Formula & Case & Method & Minimum nonbonded Cl(ads)···B(surf) distance [Å] & Largest Si-Cl bond length change, adsorbed minus free molecule [Å] \\
\hline
SiCl4 on free-standing single-layer h-BN & molecularly adsorbed at 0.74 per nm² & r2SCAN+rVV10 & 3.56 & 0.001 \\